First-principles data

Within GGA-PBEsol, orthorhombic YScInN3 in Imm2, no. 44 is found to have a lowest optical phonon at the zone centre (negative if imaginary) of 119.8 cm⁻¹, a mean electronic relative permittivity of 9.530, a mean lattice thermal conductivity at 300 K of 7.916 W/(m K), a mean lattice thermal conductivity at 300 K with a single isotope of each element of 7.919 W/(m K) and a long-wavelength refractive index (mean over directions) of 3.087.

gamma-selenium dioxide was studied in r2SCAN+D3(BJ), where its lowest optical phonon at the zone centre (negative if imaginary) equals 30.45 cm⁻¹.

ZrWSi in Ima2 was studied in GGA-PBEsol, where its lowest optical phonon at the zone centre (negative if imaginary) equals 105.3 cm⁻¹, its electron-phonon coupling constant λ equals 0.253 and its electrons' mean free path at 300 K equals 6.023 nm.

Within LDA, rhombohedral NaAuF6 in R-3m, no. 166 (external pressure of 1.5 GPa) is found to have a lowest optical phonon at the zone centre (negative if imaginary) of -92.05 cm⁻¹.

Within GGA-PBEsol, monoclinic Ge2BiGaTe5 in Cm, no. 8 (in the unit cell of Ge2BiSbTe5) (remark: doubtful: differences from other cells or methods may come from unequal k-meshes, smearings or other settings) is found to have a lowest optical phonon at the zone centre (negative if imaginary) of -94.70 cm⁻¹.

Within GGA-PBEsol, orthorhombic NiPt3Co4 in C222, no. 21 is found to have a lowest optical phonon at the zone centre (negative if imaginary) of 80.23 cm⁻¹.

cubic Ba2TlTaO6 in Fm-3m, no. 225 (in the unit cell of Ra2TlTaO6) was studied in GGA-PBEsol, where its lowest optical phonon at the zone centre (negative if imaginary) equals -104.9 cm⁻¹, its mean electronic relative permittivity equals 5.418, its long-wavelength refractive index (mean over directions) equals 2.328 and its birefringence (extraordinary less ordinary index) equals 0.000.

trigonal BeZn2Te3 in P3m1, no. 156 (external pressure of 0.5 GPa) was studied in HSE, where its lowest optical phonon at the zone centre (negative if imaginary) equals 41.34 cm⁻¹.

Within PET-OMAD-S (machine-learned potential), omega-Nb in P6/mmm (+3% uniaxial strain along [1-100], other dimensions held) is found to have a lowest optical phonon at the zone centre (negative if imaginary) of -168.6 cm⁻¹.

MoRhAl in I4mm was studied in PET-OMat-S (machine-learned potential), where its lowest optical phonon at the zone centre (negative if imaginary) equals 171.2 cm⁻¹.

Within r²SCAN, tetragonal Mo2RuIr5Al4 in I4/mmm, no. 139 (under uniaxial strain of +0.8% in the [100] direction) is found to have a lowest optical phonon at the zone centre (negative if imaginary) of 99.81 cm⁻¹.

tetragonal VNi6Cd in P4/mmm, no. 123 was studied in GGA-PBEsol, where its lowest optical phonon at the zone centre (negative if imaginary) equals 116.8 cm⁻¹.